Calculated properties

compound & system & functional & remark & kinetic isotope effect on the reverse rate, hydrogen over deuterium (at 125 °C) & kinetic isotope effect on the reverse rate, hydrogen over deuterium (at 400 °C) \\
\hline
a Si dangling bond (backed by three O) near the interface of SiO2 on the polar faces of 4H-SiC & 4.6 Å into the amorphous SiO2 from interface 1, the Si face, (0001), of 4H-SiC against SiO2, total charge +1, reaction: Si-H → bare Si + H on a nearby anion & r²SCAN + harmonic transition-state theory & one path at one site in one model; the products have a lower arrangement; only H's modes are counted; no tunnelling; the same calculation in HSE06 missed its lab check & 4.2 & 2.4 \\
N vacancy near the interface of Si$_3$N$_4$ on polar Al$_{0.25}$Ga$_{0.75}$N surfaces & 5.3 Å into the amorphous Si3N4 from interface 2, the N face, (000-1), of Al0.25Ga0.75N against Si3N4, total charge +2, reaction: H in the N vacancy → the vacancy + H on a nearby anion & r²SCAN + harmonic transition-state theory & one path at one site in one model; a route with other bond changes is lower; the products have a lower arrangement; only H's modes are counted; no tunnelling; not checked against measurements & 4.8 & 2.6 \\
dangling bond on a Ge atom bound to three Si atoms in the vicinity of the unstrained Si$_{0.75}$Ge$_{0.25}$(001)–SiO$_2$ interface & 0.5 Å into the Si0.75Ge0.25 from interface 2, total charge +1, reaction: Ge-H → bare Ge + H in a nearby bond & r²SCAN + harmonic transition-state theory & one path at one site in one model; the products have a lower arrangement; only H's modes are counted; no tunnelling; the same calculation in HSE06 missed its lab check & 1.9 & 1.6 \\
O vacancy near the amorphous La$_2$O$_3$/amorphous HfO$_2$ interface & 0.5 Å into the amorphous La2O3 from interface 1, total charge +2, reaction: among the atoms of H in the O vacancy + H on a nearby anion, a step that breaks La-O, La-O, La-O, La-O, La-H, Hf-O, Hf-H and O-H and forms La-H, La-O, La-O, La-O, La-H, La-H, O-H, Hf-O and Hf-H & r²SCAN + harmonic transition-state theory & one path at one site in one model; a more direct path may be much lower; may include a change elsewhere in the stack; only H's modes are counted; no tunnelling; not checked against measurements & 2.5 & 1.9 \\